Simulation summary

- a 6-atom In cluster on Mo(110), with half a layer of O in threefold hollows (2×1), lowest heaped or upright form: r2SCAN+rVV10 shortest In-In distance in the cluster 3.09 Å, shortest adsorbate–O(surface) distance 2.33 Å, Q$_{Bader}$ of the cluster 1.98 e, Hirshfeld net spin population N↑ − N↓ of the cluster 0.0 μB, adhesion energy relative to the free cluster frozen in its supported geometry (positive = bound) 8.91 eV
- In_2 cluster on the bare TiSi$_{2}$(001) surface of the C54 phase, most stable of the structures adsorbed flat: r2SCAN+rVV10 (remark: the thin slab distorts; the surface is metastable, as it has a lower form) shortest In-In distance in the cluster 2.97 Å, shortest adsorbate–Si(surface) distance 2.68 Å, Q$_{Bader}$ of the cluster 0.03 e, Hirshfeld net spin population N↑ − N↓ of the cluster 0.0 μB, adhesion energy relative to the free cluster frozen in its supported geometry (positive = bound) 4.21 eV